First-principles data

LAK gives the (100) surface of In3AsSb2 (space group I-4m2) (9.1 Å film) an ionization potential of 4.78 eV.
DFT (PBE) predicts that Ru2CoAl3 (space group #65) has a density of states within about 0.2 eV of the Fermi level of 0.736 states/eV per atom.